| Compound | Space group | Functional | Remark | Reciprocal of the direction-averaged inverse hole effective mass [m_e] |
|---|---|---|---|---|
| BaSr3Pd4Te4 | C2 | MGGAC | doubtful | 0.466 |